- 2H-AlN, vanadium at the Al position, charge +1, spin 1/2, about Cs symmetry, nucleus: Al with 4 N at 1.88 to 1.92 Å, 3.12 Å from the atom with the most spin: HSE06 hybrid DFT (remark: sensitive to the k-mesh; rough, as it's sensitive to the k-mesh; the isotropic part lacks core polarization) a_iso(²⁷Al) 0.39 MHz, ²⁷Al anisotropic hyperfine constant b (A∥ = a + 2b) 0.49 MHz
- θ-Al2O3 (C2/m), Hf on Al's site next to Hf on Al's site, charge +1, spin 1/2, on the Al site with 6 O at a mean 1.93 Å and the Al site with 6 O at a mean 1.93 Å, about Cs symmetry, nucleus: Al with 6 O at 1.83 to 2.05 Å, 3.15 Å from the atom with the most spin: HSE06 hybrid DFT (remark: the isotropic part lacks core polarization) a_iso(²⁷Al) 8.15 MHz, ²⁷Al anisotropic hyperfine constant b (A∥ = a + 2b) 0.49 MHz